Computed values

BaRhSb2 (Cmcm) was studied in r²SCAN, where its formation energy equals -0.89 eV/atom.

Within r2SCAN+rVV10, triclinic ordered Mg0.75Zn0.25Te (#1) is found to have a calculated least direct gap of 2.68 eV.